Calculated properties

1. polar orthorhombic (Pca21) ZrO2 with Y on 3.12% of the cation sites, Ga on 3.12% of the cation sites and compensating vacancies on 1.56% of the O sites, stress-free, one quasi-random Zr30YGaO63 cell, single domain, axis 1 the long one and 3 along the polarization as counted from fluorite: LDA (remark: not checked against measurements) elastic constant C44 73 GPa, elastic constant C55 75 GPa, elastic constant C66 113 GPa
2. La,Al-codoped polar orthorhombic (Pca2_1) Hf0.5Zr0.5O2 with La on 3.12% and Al on 3.12% of the cation sites and compensating vacancies on 1.56% of the O sites, stress-free, one quasi-random Hf15Zr15LaAlO63 cell, single domain, axis 1 the long one and 3 along the polarization as counted from fluorite: LDA (remark: not checked against measurements) elastic constant C44 88 GPa, elastic constant C55 89 GPa, elastic constant C66 123 GPa
3. Hf0.5Zr0.5O2 (polar orthorhombic Pca2₁) doped with Ca on 9.38% of the cation sublattice and charge-balanced by vacancies on 4.69% of O sites, stress-free, one quasi-random Zr15Hf14Ca3O61 cell, single domain, axis 1 the long one and 3 along the polarization as counted from fluorite: r2SCAN (remark: not checked against measurements; the polar phase is strongly distorted; a more distorted form of the stress-free polar phase is lower) elastic constant C44 63 GPa, elastic constant C55 44 GPa, elastic constant C66 71 GPa
4. polar orthorhombic (Pca21) Hf0.5Zr0.5O2, (011) film at -2% biaxial strain, one quasi-random Hf16Zr16O64 cell, single domain, axis 1 the long one and 3 along the polarization as counted from fluorite: PBEsol (remark: not checked against measurements) elastic constant C44 85 GPa, elastic constant C55 97 GPa, elastic constant C66 138 GPa
5. polar orthorhombic Hf0.5Zr0.5O2 (space group Pca2_1) with 12.5% of the cations replaced by Al and 12.5% by Ta, stress-free, one quasi-random Hf12Zr12Al4Ta4O64 cell, single domain, axis 1 the long one and 3 along the polarization as counted from fluorite: LDA (remark: not checked against measurements) elastic constant C44 68 GPa, elastic constant C55 71 GPa, elastic constant C66 110 GPa
6. polar orthorhombic (Pca21) ZrO2 with Sr on 6.25% of the cation sites and compensating vacancies on 3.12% of the O sites, (001) film at +2% biaxial strain, one quasi-random Zr30Sr2O62 cell, single domain, axis 1 the long one and 3 along the polarization as counted from fluorite: r2SCAN (remark: not checked against measurements) elastic constant C44 71 GPa, elastic constant C55 43 GPa, elastic constant C66 68 GPa
7. HfO2 (polar orthorhombic Pca2₁) doped with Ca on 3.12% of the cation sublattice and charge-balanced by vacancies on 1.56% of O sites, (001) film at -3% biaxial strain, one quasi-random Hf31CaO63 cell, single domain, axis 1 the long one and 3 along the polarization as counted from fluorite: r2SCAN (remark: not checked against measurements) elastic constant C44 98 GPa, elastic constant C55 102 GPa, elastic constant C66 148 GPa
8. Hf0.5Zr0.5O2 (polar orthorhombic Pca2₁) doped with La on 6.25% of the cation sublattice and charge-balanced by vacancies on 1.56% of O sites, (001) film at -3% biaxial strain, one quasi-random Hf15Zr15La2O63 cell, single domain, axis 1 the long one and 3 along the polarization as counted from fluorite: r2SCAN+rVV10 (remark: not checked against measurements) elastic constant C44 91 GPa, elastic constant C55 96 GPa, elastic constant C66 137 GPa
9. Hf0.5Zr0.5O2 (polar orthorhombic Pca2₁) doped with Sr on 3.12% of the cation sublattice and charge-balanced by vacancies on 1.56% of O sites, (111) film at -1% biaxial strain, one quasi-random Zr16Hf15SrO63 cell, single domain, axis 1 the long one and 3 along the polarization as counted from fluorite: LDA (remark: not checked against measurements) elastic constant C44 89 GPa, elastic constant C55 93 GPa, elastic constant C66 126 GPa
10. Ti-alloyed polar Pca2₁ ZrO2 with Ti on 6.25% of cation sites, (111) film at +3% biaxial strain, one quasi-random Zr30Ti2O64 cell, single domain, axis 1 the long one and 3 along the polarization as counted from fluorite: r2SCAN+rVV10 (remark: not checked against measurements; the polar phase is strongly distorted) elastic constant C44 66 GPa, elastic constant C55 -19 GPa, elastic constant C66 65 GPa
11. polar orthorhombic ZrO2 (space group Pca2_1) with 12.5% of the cations replaced by Al and 12.5% by Ta, stress-free, one quasi-random Zr24Al4Ta4O64 cell, single domain, axis 1 the long one and 3 along the polarization as counted from fluorite: LDA (remark: not checked against measurements) elastic constant C44 60 GPa, elastic constant C55 65 GPa, elastic constant C66 103 GPa
12. polar orthorhombic ZrO2 (space group Pca2_1) with 3.12% of the cations replaced by Ga and 3.12% by Ta, stress-free, one quasi-random Zr30GaTaO64 cell, single domain, axis 1 the long one and 3 along the polarization as counted from fluorite: r2SCAN (remark: not checked against measurements) elastic constant C44 82 GPa, elastic constant C55 77 GPa, elastic constant C66 113 GPa
13. polar Pca2₁ HfO2 with cation-site V and anion-site N fractions of 3.12% and 1.56% respectively, stress-free, one quasi-random Hf31VO63N cell, single domain, axis 1 the long one and 3 along the polarization as counted from fluorite: r2SCAN+rVV10 (remark: not checked against measurements) elastic constant C44 94 GPa, elastic constant C55 88 GPa, elastic constant C66 135 GPa
14. Al,Y-codoped polar orthorhombic (Pca2_1) HfO2 with Al on 6.25% and Y on 6.25% of the cation sites and compensating vacancies on 3.12% of the O sites, stress-free, one quasi-random Hf28Al2Y2O62 cell, single domain, axis 1 the long one and 3 along the polarization as counted from fluorite: PBEsol (remark: not checked against measurements; the polar phase is strongly distorted) elastic constant C44 61 GPa, elastic constant C55 3 GPa, elastic constant C66 71 GPa
15. HfO2 (polar orthorhombic, Pca2_1) with La on 6.25% of cation sites and O-site vacancies of which 1.56% of O sites are compensating and 1.56% uncompensated, stress-free, one quasi-random Hf30La2O62 cell, single domain, axis 1 the long one and 3 along the polarization as counted from fluorite: r2SCAN (remark: not checked against measurements) elastic constant C44 91 GPa, elastic constant C55 79 GPa, elastic constant C66 115 GPa
16. Ce-alloyed polar Pca2₁ ZrO2 with Ce on 25% of cation sites, stress-free, one quasi-random Zr24Ce8O64 cell, single domain, axis 1 the long one and 3 along the polarization as counted from fluorite: r2SCAN+rVV10 (remark: not checked against measurements; the polar phase is strongly distorted) elastic constant C44 70 GPa, elastic constant C55 62 GPa, elastic constant C66 89 GPa
17. polar orthorhombic (Pca21) HfO2 with Al on 6.25% of the cation sites and Nb on 6.25% of the cation sites, (001) film at -2% biaxial strain, one quasi-random Hf28Al2Nb2O64 cell, single domain, axis 1 the long one and 3 along the polarization as counted from fluorite: r2SCAN (remark: not checked against measurements) elastic constant C44 96 GPa, elastic constant C55 96 GPa, elastic constant C66 134 GPa
18. Hf0.5Zr0.5O2 (polar orthorhombic Pca2₁) doped with Be on 3.12% of the cation sublattice and charge-balanced by vacancies on 1.56% of O sites, (111) film at +2% biaxial strain, one quasi-random Zr16Hf15BeO63 cell, single domain, axis 1 the long one and 3 along the polarization as counted from fluorite: r2SCAN+rVV10 (remark: not checked against measurements) elastic constant C44 76 GPa, elastic constant C55 58 GPa, elastic constant C66 95 GPa
19. lanthanum-substituted ZrO2 in the ferroelectric o-phase (Pca21) with a cation doping level of 6.25%, a compensating vacancy concentration of 1.56% of O sites and sequential dopant filling of adjacent (001) cation layers, stress-free, Zr30La2O63 cell, single domain, axis 1 the long one and 3 along the polarization as counted from fluorite: HSE06 (remark: not checked against measurements) elastic constant C44 78 GPa, elastic constant C55 72 GPa, elastic constant C66 105 GPa
20. polar orthorhombic (Pca21) Hf0.5Zr0.5O2 with Ti on 6.25% of the cation sites, (111) film at -1% biaxial strain, one quasi-random Hf15Zr15Ti2O64 cell, single domain, axis 1 the long one and 3 along the polarization as counted from fluorite: r2SCAN (remark: not checked against measurements) elastic constant C44 90 GPa, elastic constant C55 87 GPa, elastic constant C66 130 GPa
21. HfO2 (polar orthorhombic Pca2₁) doped with In on 6.25% of the cation sublattice and charge-balanced by vacancies on 1.56% of O sites, (111) film at -2% biaxial strain, one quasi-random Hf30In2O63 cell, single domain, axis 1 the long one and 3 along the polarization as counted from fluorite: r2SCAN+rVV10 (remark: not checked against measurements) elastic constant C44 94 GPa, elastic constant C55 97 GPa, elastic constant C66 132 GPa
22. ZrO2 (polar orthorhombic Pca2₁) doped with La on 12.5% of the cation sublattice and charge-balanced by vacancies on 3.12% of O sites, (001) film at 0% biaxial strain, one quasi-random Zr28La4O62 cell, single domain, axis 1 the long one and 3 along the polarization as counted from fluorite: r2SCAN+rVV10 (remark: not checked against measurements; the polar phase is strongly distorted) elastic constant C44 67 GPa, elastic constant C55 59 GPa, elastic constant C66 77 GPa
23. polar Pca2₁ HfO2 with cation-site Al and anion-site F fractions of 6.25% and 3.12% respectively, stress-free, one quasi-random Hf30Al2O62F2 cell, single domain, axis 1 the long one and 3 along the polarization as counted from fluorite: r2SCAN+rVV10 (remark: not checked against measurements) elastic constant C44 74 GPa, elastic constant C55 75 GPa, elastic constant C66 122 GPa
24. Si-alloyed polar Pca2₁ ZrO2 with Si on 3.12% of cation sites, stress-free, one quasi-random Zr31SiO64 cell, single domain, axis 1 the long one and 3 along the polarization as counted from fluorite: PBEsol (remark: not checked against measurements) elastic constant C44 71 GPa, elastic constant C55 70 GPa, elastic constant C66 100 GPa